PBEsol run on tetragonal (P42/nmc) Hf0.5Zr0.5O2 with Si on 6.25% of the cation sites, clamped to the polar phase's (111) plane at -1% biaxial strain, in its own lowest orientation, one quasi-random Hf15Zr15Si2O64 cell (remark: the same calculation in r2SCAN+rVV10 missed its lab check; the tetragonal cell is distorted, and is tetragonal only on average) finished: energy relative to the polar Pca21 film = -32.3 meV per formula unit
PBEsol run on antipolar orthorhombic (Pbca) Hf0.5Zr0.5O2, clamped to the polar phase's (111) plane at +1% biaxial strain, in its own lowest orientation, one quasi-random Hf16Zr16O64 cell (remark: not checked against measurements) finished: energy relative to the polar Pca21 film = -9.4 meV per formula unit
LDA run on Ca-doped tetragonal (P42/nmc) Hf0.5Zr0.5O2 with Ca on 3.12% of cation sites and compensating vacancies on 1.56% of O sites, epitaxially strained to the (111) plane of the polar phase at -2% biaxial strain, in its own lowest-energy orientation, single Zr16Hf15CaO63 SQS (remark: the same calculation in r2SCAN+rVV10 missed its lab check; the tetragonal cell is distorted, and is tetragonal only on average) finished: energy relative to the polar Pca21 film = 1.5 meV per formula unit
r²SCAN+rVV10 run on P21/c monoclinic phase of ZrO2 with Sc dopants at 6.25% of cation sites and charge-neutralizing O vacancies at 1.56% of sites, epitaxially strained to the (111) plane of the polar phase at +2% biaxial strain, in its own lowest-energy orientation, single Zr30Sc2O63 SQS (remark: not checked against measurements) finished: energy relative to the polar Pca21 film = -6.6 meV per formula unit
r²SCAN+rVV10 run on HfO2 (Pbcn, SG 60) with silicon at 6.25% of cation sites, epitaxially strained to the (111) plane of the polar phase at +2% biaxial strain, in its own lowest-energy orientation, single Hf30Si2O64 SQS (remark: not checked against measurements; the polar phase is strongly distorted) finished: energy relative to the polar Pca21 film = 14.0 meV per formula unit
r²SCAN+rVV10 run on monoclinic (P21/c) Hf0.5Zr0.5O2 with La on 6.25% of the cation sites and compensating vacancies on 1.56% of the O sites, clamped to the polar phase's (001) plane at -3% biaxial strain, in its own lowest orientation, one quasi-random Hf15Zr15La2O63 cell (remark: not checked against measurements) finished: energy relative to the polar Pca21 film = -1.9 meV per formula unit
LDA run on ZrO2 (polar orthorhombic Pca2₁) doped with Sr on 3.12% of the cation sublattice and charge-balanced by vacancies on 1.56% of O sites, epitaxially strained to the (111) plane of the polar phase at -2% biaxial strain, in its own lowest-energy orientation, single Zr31SrO63 SQS (remark: not checked against measurements) finished: energy relative to the polar Pca21 film = 0.0 meV per formula unit
r²SCAN+rVV10 run on monoclinic (P21/c) ZrO2 with Mg on 3.12% of the cation sites and compensating vacancies on 1.56% of the O sites, clamped to the polar phase's (001) plane at -1% biaxial strain, in its own lowest orientation, one quasi-random Zr31MgO63 cell (remark: not checked against measurements) finished: energy relative to the polar Pca21 film = -24.8 meV per formula unit
PBEsol run on P21/c monoclinic phase of Hf0.5Zr0.5O2 with Sc dopants at 6.25% of cation sites and charge-neutralizing O vacancies at 1.56% of sites, epitaxially strained to the (111) plane of the polar phase at 0% biaxial strain, in its own lowest-energy orientation, single Hf15Zr15Sc2O63 SQS (remark: not checked against measurements; the monoclinic phase is strongly distorted) finished: energy relative to the polar Pca21 film = 34.3 meV per formula unit
r2SCAN run on tetragonal HfO2 (P42/nmc), in-plane lattice fixed to the polar phase's (101) plane at +1% biaxial strain, most stable orientation of this phase (remark: the same calculation in r2SCAN+rVV10 missed its lab check) finished: energy relative to the polar Pca21 film = 76.9 meV per formula unit
PBEsol run on Ga-doped tetragonal (P42/nmc) Hf0.5Zr0.5O2 with Ga on 6.25% of cation sites and compensating vacancies on 1.56% of O sites, epitaxially strained to the (111) plane of the polar phase at 0% biaxial strain, in its own lowest-energy orientation, single Hf15Zr15Ga2O63 SQS (remark: the same calculation in r2SCAN+rVV10 missed its lab check; the tetragonal cell is distorted, and is tetragonal only on average) finished: energy relative to the polar Pca21 film = 13.7 meV per formula unit
r²SCAN+rVV10 run on polar orthorhombic HfO2 (space group 29) with a cation-site Ti fraction of 6.25%, epitaxially strained to the (001) plane of the polar phase at -1% biaxial strain, in its own lowest-energy orientation, single Hf30Ti2O64 SQS (remark: not checked against measurements) finished: energy relative to the polar Pca21 film = 0.0 meV per formula unit